Calculations on BaPtZn$_{2}$Si (I4mm) with GGA-PBEsol yield an incompressibility of 80 GPa.
With WC, we obtain for Pd$_{2}$Cl$_{5}$F$_{3}$ (Cm) (-3.6% biaxial strain in (001), no Poisson relaxation) a computed energy gap of 0.00 eV.
With PET-MAD-S 1.6 (machine-learned potential), we obtain for AlGa3TiO8 (Cm) (at 10 GPa) a cell volume per atom of 10.2 Å³ per atom.
With r2SCAN+D4, we obtain for ordered Zn$_{0.2}$Cd$_{0.8}$Se (R3m) a computed energy gap of 1.10 eV.
With MEAM (force field), we obtain for VPd$_{7}$ (I4/mmm) (ε = +2% along [110], all other strain components zero) a strain-induced change in total energy of 4.978 meV/atom and a uniaxial stress σ (positive in tension) of 5.238 GPa.
With HSE06+D3(BJ), we obtain for Re2SSeTe2 (P3m1) a density of electronic states g(E) within roughly 0.2 eV on either side of the Fermi level of 0.434 states/eV per atom and a largest atomic spin magnetic moment of 0.808 μ_B.
With HSE, we obtain for SnTaS3Se (P3m1) (remark: doubtful: it includes the strain energy of another functional's geometry) a ΔH$_{f}$ of -0.69 eV per atom.
Calculations on MoCuAl2 (P4/mmm) with HSE yield a computed energy gap of 0.00 eV.
With r²SCAN, we obtain for TiCr$_{3}$N$_{4}$ (Pm$\bar{3}$m) (remark: not the ground state) a density of electronic states g(E) within roughly 0.4 eV on either side of the Fermi level of 0.193 states/eV per atom and a spin polarization around the Fermi energy of -20.59 %.
With HSE, we obtain for Sr3Ca3SnS8 (R-3m) (+1.5% uniaxial strain along [11-20]) a computed smallest direct gap of 2.073 eV.
Calculations on InGa$_{2}$As$_{2}$Sb (Cm) with MACE-MPA-0 (machine-learned potential) yield an incompressibility of 48 GPa.
Calculations on MgAu$_{2}$Sn (Pm) with GGA-PBEsol yield a cell volume per atom of 19.8 Å³ per atom.